Calculated properties

When a single Ir adatom at a densely packed step edge of Pt(100) is calculated with DFT (PBEsol) (remark: the adatom is metastable, as it's lower once it enters or rearranges the surface; functionals disagree on its spin), the E_step − E_terrace (adatom at the lower step edge) is -0.336 eV.

We ran HSE06 on r2SCAN geometries on an O atom (bonded to 2 In and 1 Zn; 2.97 Å from the defect) at an O vacancy holding one H (charge +1; as H on metal; the missing O was bonded to 2 In and 1 Zn; nearest metals In at 2.0 Å, Zn at 2.1 Å, In at 2.1 Å, Zn at 2.9 Å and Ga at 3.6 Å) in amorphous mixed oxide of indium, gallium and zinc in the atomic proportions 2:1:2 (remark: such values missed their lab check; a learned potential made the glass) and found that its C_Q(¹⁷O) is 5.38 MHz.

We ran r2SCAN+rVV10 on rescaled rev-vdW-DF2 geometries on an interstitial C atom beneath the Mo(111) surface (1.9 C atoms/nm², lowest-energy site within 2.15 Å below the surface) (remark: the same calculation in rev-vdW-DF2 missed its lab check on pure metals) and found that its energy change on absorbing C from CH₄(g) and releasing 2 H₂(g) (negative if energetically favourable) is 2.29 eV and its energy with respect to surface-adsorbed C is 0.96 eV.

We ran r2SCAN on HSE06 geometries on the Si–Si complex (Si_Zr–Si_Zr) in m-zirconium(IV) oxide (charge -1, spin 1/2, about C1 symmetry, nucleus: Zr with 7 O at 2.02 to 2.29 Å, 3.26 Å from the atom with the most spin) (remark: hardly checked against measurements for such a metal; this charge is never the stable one; the orbital term is left out, and may be large; the isotropic part lacks core polarization; in a test radical the isotropic part was over 25% off the all-electron value) and found that its Zr-91 spin-dipolar hyperfine constant A_dip (A∥ = A_iso + 2A_dip) is -3.09 MHz.

We ran r2SCAN ΔSCF on r2SCAN+rVV10 geometries on an N atom (in C2H6N; bonded to 2 C, and to Ir of the surface) of reacted ZrCp(NMe2)3 (split into C9H17N2Zr (on Ir) and C2H6N (on Ir)) on uncovered (111) face of iridium (at a coverage of 0.98/nm²) (remark: not checked against measurements; other products may be lower) and found that its core-level N 1s binding-energy shift (relative to N bonded to 2 C and Zr in gaseous ZrCp(NMe2)3, a mean over 3 such atoms, after adding the adsorbate-free surface's work function) is 0.29 eV, its initial-state part of the N 1s shift (relative to N bonded to 2 C and Zr in gaseous ZrCp(NMe2)3, a mean over 3 such atoms, after adding the adsorbate-free surface's work function) is 3.23 eV and its final-state (screening) part of the N 1s shift (relative to N bonded to 2 C and Zr in gaseous ZrCp(NMe2)3, a mean over 3 such atoms, after adding the adsorbate-free surface's work function) is -2.94 eV.

When surface-bound Ti(CH₃CH(CH₃)OH)(NH₂) on TiN(100) with mixed nitrogen–titanium termination is calculated with optB88-vdW//rev-vdW-DF2 (remark: the same calculation in rev-vdW-DF2 missed its lab check; some starts fell apart, so it may be short-lived), the formation energy w.r.t. Ti(s) + CH₄(g) + H₂O(g) + NH₃(g) + H₂(g) is 1.18 eV.

We ran r2SCAN meta-GGA on CdTe (space group F-43m) doped with 2.3×10²⁰ cm⁻³ Li occupying 1.56% of the Cd sublattice (neutral dopants in a periodic supercell, lattice constants fixed at the undoped r2SCAN+rVV10 values, without SOC) (remark: the same calculation in HSE06 missed its lab check) and found that its rigid-band blue shift of the absorption edge of the undoped host at the same hole density is 0.161 eV, its optical mass m_opt of the pristine host in the rigid-band approximation (RBA) at equivalent hole doping is 0.599 m_e and its unscreened plasma energy of the undoped host in the rigid-band approximation at the same hole concentration is 0.721 eV.

We ran optB88-vdW//rev-vdW-DF2 on Ru(acac)3(ads) → Ru(CH₃C(O)CHC(CH₂)O)(acac)2(ads) + H(ads) on CO-precovered Ru(10-15) (5.9 CO/nm²) (1.69 nm² cell, acac: acetylacetonate) (remark: the same calculation in rev-vdW-DF2 missed its lab check on clean surfaces' barriers) and found that its activation energy from the adsorbed reactant is 0.02 eV and its coverage-induced shift of the transition-state energy from its clean-surface value, both relative to the gas phase is 1.02 eV.

We ran r2SCAN meta-GGA on Al(Mg) Σ11 (332)/[1-10] symmetric tilt grain boundary, fcc Al host with Mg at the boundary (Al substitutional site, 1.3 Å off the boundary plane, 1 solute/1.12 nm²) (remark: this method missed its lab check) and found that its segregation energy relative to a substitutional site in bulk Al (negative = favorable segregation) is -0.09 eV.

When the mean spectrum of 8 random O atoms in amorphous In-Ga-Zn oxide (In:Ga:Zn = 2:1:3) (defect-free, quenched sample 6, 1 eV broadening, energy scale calibrated to ZnO's measured peak) is calculated with r2SCAN with a full core hole (remark: not checked against measurements; a learned potential made the glass), the X-ray absorption cross-section σ at O K-edge peak 1 of 2 is 0.97 Mb and the peak absorption cross section at the oxygen K edge (2nd peak out of 2) is 0.79 Mb.

When an O atom (bonded to W; one of 2 alike) of intact adsorbed WO2Cl2 on hydroxylated α-cristobalite SiO₂(101) (single silanols, 4.9 OH/nm²) (at a coverage of 0.61/nm²) is calculated with PBEsol ΔSCF on r2SCAN+rVV10 geometries (remark: not checked against measurements), the O 1s BE shift (reference: O attached to W in WO₂Cl₂ vapor) is -0.89 eV.

When an O atom (bonded to 2 Ga and 1 Zn; 3.64 Å from the defect) at interstitial H (charge +1; as a hydroxyl; nearest metals Ga at 2.5 Å, Zn at 2.6 Å, Ga at 3.2 Å, Zn at 3.3 Å and Ga at 3.3 Å) in non-crystalline Ga-Zn oxide of metal composition Ga:Zn = 2:1 is calculated with HSE06 on r2SCAN geometries (remark: such values missed their lab check; a learned potential made the glass; includes a lasting rearrangement of the glass), the C_Q(¹⁷O) is 4.45 MHz.

We ran r2SCAN meta-GGA on an In atom (bonded to 5 O at 2.01 to 2.17 Å) in amorphous In-Ga oxide (In:Ga = 1:1) (defect-free, quenched sample 7) (remark: such values missed their lab check, which had only other elements; a learned potential made the glass) and found that its indium-115 quadrupolar coupling C_Q is -169 MHz and its quadrupole asymmetry parameter η is 0.83.

We ran RPBE on volume diffusion of hafnium in copper (remark: the same calculation in r2SCAN missed its lab check) and found that its energy of Hf in the substitutional position above its ground-state configuration there is 0.00 eV and its energy difference between the substitutional Hf–vacancy pair on Cu sites and the most stable state of Hf there is 0.87 eV.

We ran r2SCAN meta-GGA on a free-standing 2.05 nm diameter [100] nanowire of TaP [I41md] (70 atoms per repeat, as Ta35P35) (remark: partly reconstructed from the ideal cut; magnetic here, unlike the bulk, perhaps spuriously; another spin state competes) and found that its g(E_F), electronic density of states per atom at the Fermi level is 0.344 states/(eV atom).

When the N–N complex (N_O–N_O) in hafnium(IV) silicate (HfSiO₄) [I4₁/amd] (charge +1, spin 1/2, about C1 symmetry, nucleus: Si with 3 O at 1.60 to 1.61 Å and 1 N at 1.78 Å, 1.78 Å from the atom with the most spin) is calculated with r2SCAN on HSE06 geometries (remark: a lower, rearranged state exists), the net spin within the atom's Voronoi cell is 0.007 electrons.

We ran DD-PBE0 on HSE06 geometries on the N–Cu complex (N_O–Cu_Zn) in wurtzite zinc monoxide [P6₃mc] (charge -1, spin 1/2, about C3v symmetry, nucleus: Cu with 1 N at 1.87 Å and 3 O at 2.04 Å, part of the defect and with the most spin) (remark: not checked against measurements) and found that its ⁶³Cu quadrupole coupling constant C_Q is -113 MHz.

We ran HSE06 on r2SCAN geometries on a Zn atom (bonded to 4 O at 1.91 to 2.02 Å) in amorphous Ga-Zn oxide (Ga:Zn = 1:2) (defect-free, quenched sample 6) (remark: such values missed their lab check; a learned potential made the glass) and found that its C_Q (e²qQ/h) of ⁶⁷Zn is 16.0 MHz.

We ran HSE06 hybrid DFT on an O vacancy near the interface of amorphous La2O3 on amorphous HfO2 (3.2 Å into the amorphous HfO2 from interface 1, at a site bonded to 4 Hf) (remark: one site in one model; a metastable level; the glass itself may hold the carrier; the defect moves or rebonds away from this site; not converged with the cell's size; a lower structure may be missing; this method missed its lab check; includes rebonding) and found that its vertical charge transition level above the VBM of amorphous La₂O₃ (charge +1 → +2) is 1.85 eV and its ΔQ (+2/+1) is 14.9 amu^½ Å.

We ran ωB97X-D3(BJ) on the gas-phase addition MoO₂(acac)2 + HI → MoO(acac)2(OH)I (acac: acetylacetonate) and found that its H···I distance for the cleaved bond in the product is 3.46 Å, its H–I Mayer bond order in the product (broken bond) is 0.00, its product Mo-I bond length (bond formed by the reaction) is 2.70 Å, its Mayer bond order (MBO) of the newly formed Mo–I bond in the product is 1.14, its product H-O bond length (bond formed by the reaction) is 0.97 Å and its Mayer bond order (MBO) of the newly formed H–O bond in the product is 0.91.

We ran PBEsol on HSE06 geometries on Al-site Os (Os_Al) in wurtzite aluminium nitride [P6₃mc] (charge -1, spin 1, about C3v symmetry, nucleus: N with 3 Al at 1.82 to 1.85 Å and 1 Os at 2.12 Å, 2.12 Å from the atom with the most spin, mean of 3 alike) and found that its isotropic part of the nitrogen-14 hyperfine tensor is 1.45 MHz, its axial part b of the ¹⁴N hyperfine interaction (A∥ = a_iso + 2b) is -1.58 MHz, its ¹⁴N quadrupole coupling constant e²qQ/h is 1.41 MHz and its net spin within the atom's Voronoi cell is 0.137 electrons.

We ran HSE06 on r2SCAN geometries on an O atom (bonded to 1 In and 2 Ga at 1.79 to 2.08 Å) in non-crystalline In-Ga oxide of metal composition In:Ga = 1:2 (defect-free, melt-quenched sample 7) (remark: such values missed their lab check; a learned potential made the glass) and found that its C_Q(¹⁷O) is 5.66 MHz.

When gaseous ReO (name: rhenium monoxide) is calculated with G0W0@ωB97X-D3(BJ)//ωB97X-D3(BJ) (remark: not checked against measurements; a ground state's spin is unsure; lacks the spin-orbit correction), the binding energy of occupied level 1 counted down from the HOMO, degenerate levels counted once is 8.0 eV, the binding energy of occupied level 2 counted down from the HOMO, degenerate levels counted once is 8.6 eV, the binding energy of occupied level 3 counted down from the HOMO, degenerate levels counted once is 9.5 eV, the binding energy of occupied level 4 counted down from the HOMO, degenerate levels counted once is 10.5 eV, the binding energy of occupied level 5 counted down from the HOMO, degenerate levels counted once is 12.9 eV and the binding energy of occupied level 6 counted down from the HOMO, degenerate levels counted once is 13.6 eV.

When Sc on Hf's site next to Zr on Hf's site in monoclinic HfO2 [P21/c] (charge +1, spin 1, about C1 symmetry, nucleus: O with 2 Hf at 2.16 to 2.26 Å and 1 Sc at 2.19 Å, 2.73 Å from the atom with the most spin) is calculated with PBEsol on HSE06 geometries, the Fermi contact hyperfine coupling a_iso of ¹⁷O is -14.0 MHz, the ¹⁷O dipolar hyperfine coupling T (A∥ = a_iso + 2T) is -31.3 MHz, the ¹⁷O quadrupolar coupling constant C_Q is -6.50 MHz and the net spin within the atom's Voronoi cell is 0.581 electrons.

When Si₃H₈* dissociation to SiH₃SiH₂SiH₂* + H* on the (110) face of Si-terminated Mo₃Si carrying 3.0 CO per nm² (simulation cell of 1.35 nm² in the surface plane) is calculated with harmonic transition-state theory on RPBE//rev-vdW-DF2, the common logarithm of the rate constant of the back reaction in s⁻¹ per site, at 300 °C and unit coverages is 11.8 and the log10 of the reactive sticking coefficient at 300 °C, neglecting site blocking by the layer is -0.3.

When the dissociation of adsorbed CHOH into adsorbed COH and H on the Al/Ru-terminated RuAl(110) surface is calculated with harmonic transition-state theory on r2SCAN+rVV10//rev-vdW-DF2 (remark: the same calculation in rev-vdW-DF2 missed its lab check on barriers; the saddle is mainly another motion than the bond's breaking; the slab's lower magnetic state isn't used), the lg(k_fwd/s⁻¹) at 200 °C is 9.9, the lg(k_fwd/s⁻¹) at 300 °C is 10.5, the lg(k_fwd/s⁻¹) at 400 °C is 10.9 and the common logarithm of the rate constant of the back reaction in s⁻¹ per site, at 300 °C and unit coverages is 2.0.

When the reaction O-H* + TiF4 → O-TiF3* + HF (first ligand exchange) on hydroxylated α-Al2O3(0001), with 15.3 bridging OH per nm² (1.37 nm² cell) is calculated with HSE06-D3(BJ)//r2SCAN+rVV10 (remark: r2SCAN+rVV10 missed its lab check on barriers), the reaction barrier with respect to the adsorbed initial state is 0.38 eV, the energy of the transition state with respect to the infinitely separated reactants is -0.82 eV, the reverse barrier height measured from the adsorbed product state is 1.03 eV and the overall energy barrier including desorption (largest rise from any state to a subsequent one) is 0.77 eV.

We ran r2SCAN on r2SCAN+rVV10 geometries on an Al atom (bonded to 2 C and Cl, and to O of the surface) of intact adsorbed AlMe2Cl on amorphous Si₂N₂O surface with NH₂, OH and NH densities of 1.7, 3.4 and 3.4 nm⁻², respectively (at a coverage of 0.85/nm²) (remark: one small patch, and a learned potential made the glass; the surface is metastable, as it has a lower form) and found that its Al Bader charge (ground state) is 2.34 e, its net Bader charge of the core-ionized aluminum atom, core-hole charge included is 2.48 e and its screening electrons gained by the adsorbate with the core hole (Bader count, which overstates charge transfer) is 0.15.

We ran r2SCAN on HSE06 geometries on the vacancy–Si complex (V_O–Si_Y) in cubic yttrium sesquioxide [Ia-3] (charge +2, spin 1/2, on the Y site with 6 O at a mean 2.28 Å, about C1 symmetry, nucleus: O with 4 Y at 2.19 to 2.34 Å, 2.19 Å from the atom with the most spin) and found that its net spin within the atom's Voronoi cell is 0.072 electrons.

When Fe-doped 2H-MoS₂ (P63/mmc) with 4.17% of Mo sites substituted (7.7×10²⁰ cm⁻³) (bulk van der Waals crystal, ordered neutral dopants, lattice fixed at undoped-host r2SCAN+rVV10 values, mm2 (C2v) site, without spin-orbit coupling) is calculated with LAK on r2SCAN+rVV10 geometries (remark: not checked against measurements; another form is close in energy, and other methods may prefer it), the change in energy on doping of the lowest minority-spin level arising from the splitting of the conduction band edge is -0.167 eV, the spectral weight carried by the lowest level split from the bottom of the conduction band, for minority spin is 9 %, the shift due to doping of the second-lowest minority-spin level arising from the splitting of the conduction band minimum (CBM) is -0.098 eV, the spectral weight of the second-lowest CBM-derived level (minority spin) is 20 %, the shift upon doping of the third-lowest split CB-edge level, spin-minority is 0.022 eV and the w_3 of the split conduction band minimum (minority spin) is 56 %.

When a C atom (in CH3O; bonded to 3 H and O) of reacted HCHO (turned into CH3O (with H from the slab, on Si)) on Si₀.₅Ge₀.₅(100)(2×1) surface with one hydrogen atom bonded to each end of every dimer (at a coverage of 0.82/nm²) is calculated with PBEsol ΔSCF on r2SCAN+rVV10 geometries (remark: not checked against measurements; one random arrangement of the alloy; other products may be lower), the C 1s core-level shift with respect to gaseous HCHO (its C bound to 2 H and O) is -3.81 eV.

We ran PBEsol on r2SCAN geometries on Al-site Ru (Ru_Al) in ScAl [Pm-3m] (remark: not checked against measurements) and found that its defect formation energy of dissolved Ru, chemical potentials fixed by bulk Ru and bulk Al is -0.54 eV.